HSE06 hybrid DFT predicts that O vacancy near the amorphous Al2O3/amorphous In3GaZn2O8 interface (5.2 Å from interface 1 on the amorphous Al2O3 side) (remark: one site in one model; one charge is only metastable; a nearby site is lower; a lower state of another sort isn't counted; a lower structure may be missing; this method missed its lab check) has a +2/+1 trap level above the valence band edge of amorphous In3GaZn2O8 of 3.89 eV and a +2/0 trap level above the valence band edge of amorphous In3GaZn2O8 of 3.52 eV.